Computed values

* amorphous SiO₂ with 4.1 OH/nm², reaction O-H* + MoCl5 → O-MoCl4* + HCl at a full inhibitor layer of trimethoxy(phenyl)silane (bound by SiPh(OMe)3 + H* → SiC8H11O2* + CH4O; 2.1 per nm²), less one molecule per cell,, surface cell area 1.45 nm²: rev-vdW-DF2//r2SCAN+rVV10 (remark: not checked against measurements; one patch of a glass that a learned potential made; the reference layer relaxed to a lower form; the slab has a lower form) apparent activation energy relative to the separated reactants 0.17 eV, activation energy Ea referenced to the adsorbed state 1.17 eV, change in transition-state energy on inhibition, inhibited minus uninhibited, most favourable site on each surface 0.48 eV, ΔE_rxn (separated reactants → adsorbed products) -0.65 eV, energy of the separated products relative to the separated reactants -0.33 eV